Calculated properties

According to r2SCAN, TbAlCH in R-3m has a formation energy of -0.57 eV per atom.
According to PBE, H2N–Si–CH2–Si–CH3 dimers has a strain and crowding energy of 0.93 eV per dimer and an ionisation energy of 3.71 eV.
At the HSE06 defect energies in mass action level, MoS$_{2}$ containing 10^19 Nb atoms/cm³, grown at 700 °C and anion richness 0.6 (0 = anion-poor, 1 = anion-rich) (remark: an upper limit) shows a log10 of the compensating charge per cm³ of 12.
According to r2SCAN, hexagonal BeSr$_{3}$O$_{3}$Te in P6$_{3}$/mmc, no. 194 has a density of 4.16 g/cm³, an energy above competing phases of 64 meV/atom and a cohesive energy of 5.18 eV/atom.